DFT results

RuPd₇ (Fm-3m), Mo_Ru, site fraction 1/4 by DFT-HSE06 (remark: doubtful: the cells may be in different spin or electronic states, so their differences needn't come from the stated change) -> electronic density of states near the Fermi level (within about 0.4 eV) 0.634 states/eV per atom
Ba2SrNBi (P2/m), Si substituting for Bi, 1 in 6 by DFT-PBEsol -> lattice parameter along the a axis 5.216 Å, b-axis length 5.395 Å, cell length c 5.455 Å, mean dopant-site bond length (CN = 12) 3.724 Å, volumetric strain based on volume per atom -1.412 %